Simulation summary

1. Fe3Ir5B2 (P4/mbm), (110) surface: r²SCAN surface energy per unit area 2.20 J/m2